Calculated properties

r2SCAN meta-GGA predicts that orthorhombic Hf$_4$ZrCN$_4$ in Imm2, No. 44 has a ρ of 12.29 g cm⁻³, a mean distance to the closest neighbouring atom of 2.252 Å, a cell length a of 3.222 Å, a cell length b of 4.550 Å, a lattice parameter c of 16.10 Å and a mean nearest-neighbour (NN) distance of nitrogen for a coordination number of 6 of 2.279 Å.